DFT results

crystal, case, method, remark, C_Q(¹⁷O) [MHz]
a-InGaZnO4 cooled at a rate of 270 × 10¹² K/s, "O atom (bonded to 3 In and 1 Zn at 2.08 to 2.24 Å), quenched structure 2, no defects", LAK on r²SCAN geometries, such values missed their lab check; a learned potential made the glass, 3.42